Computed values

Calculations on P2TeSeS (space group C2/m) with rev-vdW-DF2 yield a mean distance between the phosphorus site and the 6 closest atoms of 2.702 Å.